At the harmonic transition-state theory on RPBE//rev-vdW-DF2 level, the reaction Rh(EtCp)(chd)* → Rh(cyclo[CH2CHCHCHCHCH])(EtCp)* + H* on Rh(111) precovered with 10.2 H per nm² (1.57 nm² cell, chd: 1,3-cyclohexadiene) (remark: any barrier to entering the layer is left out; may be too fast, as any rise to the separated fragments isn't counted) shows a common logarithm of the reaction probability per surface collision from the gas phase at 300 °C, layer blocking not included of -15.5.
According to harmonic transition-state theory on optB88-vdW//rev-vdW-DF2, the reaction SiH2I2* → SiHI2* + H* on Si-terminated tetragonal MoSi2(112) precovered with 9.7 CO per nm² (1.24 nm² cell) (remark: the same calculation in rev-vdW-DF2 missed its lab check on clean surfaces' barriers; the layer has a lower arrangement that the search missed; the surface itself rearranges; counts from the reactant's rearranged layer; the top may be too high, as its layer is in a higher form than the reactant's; may include a further rebuilding of the surface) has a common logarithm of the reaction probability per surface collision from the gas phase at 300 °C, layer blocking not included of -29.9.
According to harmonic transition-state theory on rev-vdW-DF2, HCHO(a) → CH2(a) + O(a) on Ir(111) precovered with 1.9 hexafluoroacetylacetonato ligands/nm² (1.61 nm² cell, hfac: hexafluoroacetylacetonate) (remark: this method missed its lab check on clean surfaces' barriers; any barrier to entering the layer is left out) has a common logarithm of the reaction probability per surface collision from the gas phase at 300 °C, layer blocking not included of -5.8.
At the harmonic transition-state theory on RPBE//rev-vdW-DF2 level, the splitting of surface-bound WBr5 into adsorbed WBr4 and one bromine adatom on the silicon-terminated (112) face of tetragonal WSi2 precovered with 6.4 chlorine atoms per square nanometer (surface cell area 1.24 nm²) (remark: the layer has a lower arrangement that the search missed; the surface itself rearranges; the layer rearranges into a higher form than its reference, and a lower one may exist; may include a further rebuilding of the surface; any barrier to entering the layer is left out; may be too fast, as any rise to the separated fragments isn't counted) shows a common logarithm of the reaction probability per surface collision from the gas phase at 300 °C, layer blocking not included of -14.6.
According to harmonic transition-state theory on rev-vdW-DF2, the reaction Ru(EtCp)2* → Ru(cyclo[C(CHCH3)CHCHCHCH])(EtCp)* + H* on Ru(0001) precovered with 7.5 CO per nm² (surface cell area 1.59 nm²) (remark: this method missed its lab check on clean surfaces' barriers; any barrier to entering the layer is left out; may be too fast, as any rise to the separated fragments isn't counted) has a common logarithm of the reaction probability per surface collision from the gas phase at 300 °C, layer blocking not included of 0.0.
At the harmonic transition-state theory on rev-vdW-DF2 level, the reaction Mo(CH2CHCH2)Cp(CO)2* → Mo(CH2CCH2)Cp(CO)2* + H* on Mo(321) precovered with 1.8 (Cp) per nm² (surface cell area 1.67 nm²) (remark: this method missed its lab check on clean surfaces' barriers; may be too fast, as any rise to the separated fragments isn't counted) shows a common logarithm of the reaction probability per surface collision from the gas phase at 300 °C, layer blocking not included of 0.0.
At the harmonic transition-state theory on rev-vdW-DF2 level, Si3H8* dissociation to SiH3SiH2SiH2* + H* on the (111) face of Si-terminated NiSi2 carrying 5.2 CH2CHCH2 per nm² (surface cell area 1.15 nm²) (remark: this method missed its lab check on clean surfaces' barriers; the layer has a lower arrangement that the search missed; the surface itself rearranges; the search may have missed a lower arrangement of the layer; the barrier may be too low, as DFT didn't follow the whole path) shows a common logarithm of the reaction probability per surface collision from the gas phase at 300 °C, layer blocking not included of -16.6.
At the harmonic transition-state theory on optB88-vdW//rev-vdW-DF2 level, SiHCl3* dissociation into SiCl3* and H* on Si-terminated TaSi2(10-12) with 7.9 preadsorbed Cl atoms per nm² (surface cell area 1.53 nm²) (remark: the same calculation in rev-vdW-DF2 missed its lab check on clean surfaces' barriers; the surface itself rearranges; counts from the reactant's rearranged layer; the top may be too high, as its layer is in a higher form than the reactant's; may include a further rebuilding of the surface; may be too fast, as any rise to the separated fragments isn't counted) shows a common logarithm of the reaction probability per surface collision from the gas phase at 300 °C, layer blocking not included of -13.2.
At the harmonic transition-state theory on r2SCAN+rVV10//rev-vdW-DF2 level, the reaction Cu(P(CH3)3)(Cp)* → Cu(P(CH3)3)* + (Cp)* on Al-terminated θ-CuAl2(001) precovered with 2.7 CH3CH(CH2)CH3 per nm² (surface cell area 1.83 nm²) (remark: the same calculation in rev-vdW-DF2 missed its lab check on clean surfaces' barriers; the saddle has no imaginary mode on a rigid slab; the surface itself rearranges; the layer rearranges into a higher form than its reference, and a lower one may exist; the search may have missed a lower arrangement of the layer; may be too fast, as any rise to the separated fragments isn't counted) shows a common logarithm of the reaction probability per surface collision from the gas phase at 300 °C, layer blocking not included of 0.0.
At the harmonic transition-state theory on RPBE//rev-vdW-DF2 level, Nb(CH3)3Cl2* dissociation to Nb(CH2)(CH3)2Cl2* + H* over Si-precovered, Si-terminated NbSi2(10-12) (13.7 adatoms/nm²) (surface cell area 1.53 nm²) (remark: the layer has a lower arrangement that the search missed; may be too fast, as any rise to the separated fragments isn't counted) shows a log10 of the reactive sticking coefficient at 300 °C of -16.2.
At the harmonic transition-state theory on rev-vdW-DF2 level, AlI3* dissociation to AlI2* and I* on the Al/Co-terminated CoAl(110) surface at a preadsorbed Cl coverage of 6.6 nm⁻² (surface cell area 0.91 nm²) (remark: this method missed its lab check on clean surfaces' barriers; the saddle has no imaginary mode on a rigid slab; the layer rearranges into a higher form than its reference, and a lower one may exist; any barrier to entering the layer is left out; may be too fast, as any rise to the separated fragments isn't counted) shows a common logarithm of the reaction probability per surface collision from the gas phase at 300 °C, layer blocking not included of -0.3.
According to harmonic transition-state theory on r2SCAN+rVV10//rev-vdW-DF2, the reaction RuCp2* → Ru(Cp)* + (Cp)* on Al-terminated RuAl(100) precovered with 22.3 Ru per nm² (surface cell area 1.61 nm²) (remark: the same calculation in rev-vdW-DF2 missed its lab check on clean surfaces' barriers; may include the slab's own magnetism; the program warned about an electronic state; the search may have missed a lower arrangement of the layer; may be too fast, as any rise to the separated fragments isn't counted) has a log10 of the reactive sticking coefficient at 300 °C of 0.0.